DFT results

At the r²SCAN level, Rb2ZnGeSe4 in I-42m shows a r2SCAN gap without the coupling of 2.06 eV.
At the r2SCAN shifted to the HSE06 gap level, trigonal BiScUO$_{6}$ in P$\bar{3}$1c, No. 163 shows a refractive index at 589 nm (across c) of 2.34 and a refractive index at 589 nm (along c) of 2.24.
According to r2SCAN shifted to the HSE06 gap, rhombohedral FrK(ClO$_{4}$)$_{2}$ in R$\bar{3}$m, No. 166 has a refractive index at 589 nm (across c) of 1.56 and a refractive index at 589 nm (along c) of 1.57.
At the r2SCAN+rVV10 level, monoclinic Ba$_{2}$SrIn$_{2}$As$_{4}$ in C2/m, No. 12 shows a volume of 29.8 Å³/atom.
At the r²SCAN level, Rh2Sn in Pnma shows a states at the Fermi level per eV per atom of its element (Rh 4d) of 0.73, a states at the Fermi level per eV per atom of its element (Sn 5s) of 0.034 and a states at the Fermi level per eV per atom of its element (Sn 5p) of 0.10.
According to r²SCAN, orthorhombic U$_{2}$Co$_{3}$Al$_{9}$ in Cmcm, No. 63 has an electrons per atom (filled shells, Al 3p) of 2.0 and a band centre from the Fermi level (filled shells, Al 3p) of -3.38 eV.
According to r2SCAN+rVV10, rhombohedral UHSI in R3m, No. 160 has a magnetisation of 0.25 T.
According to r2SCAN+rVV10 shifted to the HSE06 gap, tetragonal Rb$_{2}$MgAt$_{4}$ in I4/mmm, No. 139 has an onset of direct absorption at 1 per μm of 2.95 eV, a calculated onset above band gap of 0.33 eV, an onset of direct absorption at 10 per μm of 4.22 eV, a direct absorption at 589 nm of 0.00 per μm and an efficiency of an ideal solar cell 0.5 μm thick by direct absorption of 4.5 %.
According to r²SCAN, TaNb14Pd in Cmmm has a mean Bader charge (Ta) of -0.11 e, a mean Bader charge (Nb) of 0.10 e and a mean Bader charge (Pd) of -1.34 e.
According to r2SCAN+U, orthorhombic TiVO$_{4}$ in Pmn2$_{1}$, No. 31 has a hole mass (along a) of 1.8 m_e, a hole mass (along c) of 4.2 m_e and a hole mass (along b) of 33 m_e.
According to r²SCAN, tetragonal PtCu$_{2}$Au in P4/mmm, No. 123 has a mean interband ε2 from 800 to 2500 nm of 28.
At the r²SCAN level, orthorhombic Mg$_{2}$Pt$_{2}$ZnSi in Ibam, No. 72 shows a mean Bader charge (Mg) of 1.58 e, a mean Bader charge (Pt) of -2.47 e, a mean Bader charge (Zn) of 0.40 e and a mean Bader charge (Si) of 1.39 e.
According to r²SCAN, rhombohedral LaIrP$_{2}$ in R$\bar{3}$m, No. 166 has a mean Bader basin volume (La) of 20.3 Å³, a mean Bader basin volume (Ir) of 18.8 Å³ and a mean Bader basin volume (P) of 17.9 Å³.
According to r2SCAN+rVV10, Be(H2PO2)2 in P41212 has a mean electron effective mass of 3.80 m_e.
At the r²SCAN level, Zr5Rh6In in Immm shows an electrons per atom (filled shells, In 5p) of 2.4 and a band centre from the Fermi level (filled shells, In 5p) of -3.43 eV.
At the r2SCAN+rVV10 shifted to the HSE06 gap level, monoclinic Na3PrI6 in C2, #5 shows a refractive index at 589 nm (nearly perpendicular to the ab plane) of 2.00, a refractive index at 589 nm (at 9° from a) of 2.00 and a refractive index at 589 nm (along b) of 2.01.
At the r²SCAN level, tetragonal CaCeNb$_{2}$O$_{8}$ in I$\bar{4}$, No. 82 shows a formation energy of -3.25 eV/atom.
At the r²SCAN level, La2Pt4AuSb3 in P-4m2 shows a volume of 22.4 Å³/atom.
At the r2SCAN+rVV10 level, rhombohedral Hf$_{2}$BCl$_{2}$ in R$\bar{3}$m, No. 166 shows a states at the Fermi level per eV per atom of its element (Hf 5d) of 0.40, a states at the Fermi level per eV per atom of its element (B 2p) of 0.11 and a states at the Fermi level per eV per atom of its element (Cl 3p) of 0.045.
At the r2SCAN+rVV10 shifted to the HSE06 gap level, AgAuS in P21/m shows a refractive index at 589 nm (nearly perpendicular to the bc plane) of 2.99, a refractive index at 589 nm (at 4° from c) of 3.64 and a refractive index at 589 nm (along b) of 4.00.
According to r²SCAN, trigonal Li$_{2}$Sr$_{3}$Zn$_{2}$P$_{4}$ in P$\bar{3}$m1, No. 164 has an electron density of states mass of 0.36 m_e, an effective density of conduction states at 300 K of 5.4e+18 per cm³, a distance to the next conduction band of 0.87 eV, a hole mass of 0.48 m_e, a hole density of states mass of 0.79 m_e and an effective density of valence states at 300 K of 1.8e+19 per cm³.
According to r²SCAN, tetragonal In$_{15}$GaSn$_{4}$ in P4/mmm, No. 123 has a reflectance (450 nm) of 89 %, a reflectance (550 nm) of 88 %, a reflectance (633 nm) of 88 % and a reflectance (650 nm) of 88 %.
According to r²SCAN, cubic Hf$_{2}$Fe in Fd$\bar{3}$m, No. 227 has a Curie Weiss temperature of 281 K.
At the r2SCAN+SOC level, cubic CoPt$_{7}$ in Fm$\bar{3}$m, No. 225 shows a spin magnetisation of 0.40 T.
At the r²SCAN level, orthorhombic La$_{4}$NiGe$_{3}$ in Pmm2, No. 25 shows a resistivity times mean free path along worst axis of 266 ×10⁻¹⁶ Ω m².
At the r2SCAN+U level, FeSb3(PO4)6 in R3 shows a Curie Weiss temperature of -0.54 K.
At the r2SCAN+U level, trigonal Rb$_{3}$CaNp$_{2}$O$_{9}$ in P3m1, No. 156 shows an other spins edge below the valence band top of 0.00 eV and an other spins edge above the conduction band bottom of 0.06 eV.
According to r²SCAN, cubic NaMgIrH$_{6}$ in P$\bar{4}$3m, No. 215 has an electron density of states mass of 1.2 m_e, an effective density of conduction states at 300 K of 3.2e+19 per cm³, a distance to the next conduction band of 0.00 eV, a hole mass of 21 m_e, a hole density of states mass of 31 m_e and an effective density of valence states at 300 K of 4.2e+21 per cm³.
At the r²SCAN level, tetragonal YNbSi in P4/nmm, No. 129 shows a states at the Fermi level per eV per atom of its element (Y 4d) of 0.43, a states at the Fermi level per eV per atom of its element (Nb 4d) of 0.45 and a states at the Fermi level per eV per atom of its element (Si 3p) of 0.090.
At the r²SCAN level, Li5RuO5 in C2/m shows an electron density of states mass of 8.9 m_e, an effective density of conduction states at 300 K of 6.6e+20 per cm³, a distance to the next conduction band of its spin of 0.01 eV, a hole mass of 5.3 m_e, a hole density of states mass of 6.5 m_e and an effective density of valence states at 300 K of 4.2e+20 per cm³.
At the r²SCAN level, orthorhombic W$_{2}$MoCoB$_{3}$ in Cmcm, No. 63 shows a field gradient Vzz (W) of -4.77 ×10²¹ V/m², a field gradient's asymmetry (W) of 0.12, a field gradient Vzz (Mo) of -3.30 ×10²¹ V/m², a field gradient's asymmetry (Mo) of 0.93, a quadrupole coupling size (Mo) of 1.75 MHz and a highest NQR line (Mo) of 0.470 MHz.
According to HSE06, triclinic Au(SeO$_{3}$)Cl in P$\bar{1}$, No. 2 has a calculated band gap of 2.76 eV.